Computed values

Task: estimate the r²SCAN+rVV10 result for BaBi2O6 (P-31m, trigonal).
Answer: magnetic moment 0.0 μB/atom

Task: estimate the r2SCAN result for ordered LiBa0.5Ca0.5H3 (R3, rhombohedral).
Answer: magnetic moment 0.0 μB/atom

Q: What does r²SCAN+rVV10 give for LiB2PS2 (I-4m2, tetragonal)?
A: The magnetic moment is 0.0 μB/atom.

Task: estimate the r2SCAN result for Ti2Pt2In (P4/mbm, tetragonal).
Answer: magnetic moment 0.0 μB/atom